Crystal, Symmetry, Case, Functional, Remark, Result
rhombohedral Al₄Ag, "R3̄m, No. 166", -, EAM (force field), -, volume 16.6 Å³/atom
Na2InAlSe4, I-4, -, DFT-PBEsol, -, lowest optical phonon at the zone centre (negative if imaginary) 50.26 cm⁻¹; mean electronic relative permittivity 5.204; long-wavelength refractive index (mean over directions) 2.281
trigonal BiTeF, "P3m1, No. 156", -, r²SCAN+D3(BJ)-ATM+SOC, -, volume 25.2 Å³/atom
CdAl4P4Te, R3m, -, DFT-PBEsol, -, elastic constant C44 24.17 GPa; Poisson's ratio (Hill average) 0.306; longitudinal speed of sound in a polycrystal 5.867 km/s; transverse speed of sound in a polycrystal 3.099 km/s; elastic Debye temperature 365.0 K
tetragonal CaBaSi₄, "I4̄m2, No. 119", -, r²SCAN+SOC, -, formation energy -0.37 eV/atom
Nb6CN5, R32, -, PET-OMat-S (machine-learned potential), without LO-TO splitting, highest zone-center phonon 662 cm-1
trigonal SnHfScN, "P3̄m1, No. 164", -, PET-OMAD-S (machine-learned potential), without LO-TO splitting, highest zone-center phonon 508 cm-1
trigonal Zn₂Cd₂SeTe₃, "P3m1, No. 156", -, DFT-PBEsol, -, volume 29.5 Å³/atom
monoclinic Au₂SiS₃, "Cc, No. 9", -, HISS+SOC, -, calculated smallest direct gap 3.370 eV; hole mass (harmonic mean over directions) 0.685 m_e
monoclinic Zn₃HgSe₂Te₂, "Pm, No. 6", -, Stillinger-Weber (force field), without LO-TO splitting, highest zone-center phonon 303 cm-1
cubic RhTiAs, "F4̄3m, No. 216", -, B1WC, -, calculated band gap 1.78 eV
triclinic Ga₂TeS₅, "P1, No. 1", -, DFT-PBEsol, -, shear modulus (Hill average) 9.25 GPa; Young's modulus (Hill average) 24.04 GPa; highest zone-centre vibration of the computed cell 386.0 cm⁻¹; Poisson's ratio (Hill average) 0.299; longitudinal speed of sound in a polycrystal 3.042 km/s; transverse speed of sound in a polycrystal 1.630 km/s
hexagonal Ni₂Lu₂Te, "P6̄m2, No. 187", -, DFT-r2SCAN, without LO-TO splitting, highest zone-center phonon 250 cm-1
monoclinic Ga₃AlSbAs₃, "Pm, No. 6", -, DFT-r2SCAN, -, formation energy -0.41 eV/atom
Cs3RbN6I2, P4, -, DFT-r2SCAN, -, highest zone-centre vibration of the computed cell 2096 cm⁻¹; energy of mixing from Rb2N3I and Cs2N3I in the P4/mbm structure 3.003 meV/atom
In3Al4P7, R3m, +3.6% uniaxial strain along [1-100], DFT-PBEsol, -, "energy relative to the unstrained cell 9.387 meV/atom; uniaxial stress, positive in tension 3.762 GPa"